Simulation summary

| crystal | symmetry | method | remark | result | measured |
|---|---|---|---|---|---|
| Bi1 La1 O6 Ra2 | R-3 | DFT (r2SCAN) | - | density 8.45 g/cm³; cohesive energy 5.17 eV/atom | - |
| Ge1 Mn2 Ni3 | P6_3/mmc | r2SCAN+rVV10 | - | formation energy -0.32 eV/atom | - |
| K2PtCl6-type rubidium hexachlorotellurate | - | HSEsol | - | calculated least direct gap 3.50 eV; density 3.17 g/cm³ | density 3.15 g/cm³ (K2PtCl6 type, 298 K, pycnometry) |
| Cu2 Li10 O7 | I-4m2 | DFT (r2SCAN) | - | largest atomic moment 0.60 μB; magnetisation 0.00 T; lead of parallel spins over the best other order -10.8 meV per magnetic atom | - |
| Eu1 Li1 O2 | P2_1/c | PBEsol with Hubbard-I f levels | - | calculated gap in the Hubbard-I limit, where it is zero or a 4f level sets it 3.3 eV | - |
| Al1 Co2 Sc1 | Fm-3m | DFT (r2SCAN) | the magnetic order is undecided | magnetic moment 0.00 μB/atom | - |
| Ba2Hg | I4/mmm | r2SCAN+rVV10 | - | formation energy -0.44 eV/atom | - |
| Mg2 Mn3 O8 | R-3m | r2SCAN+U | the magnetic order is undecided | magnetic moment 0.69 μB/atom | - |